1. cubic ordered Si₀.₅Sn₀.₅ [Pm3̄m]: GFN1-xTB (tight binding) ΔE relative to P3̄m1 -68.42 meV atom⁻¹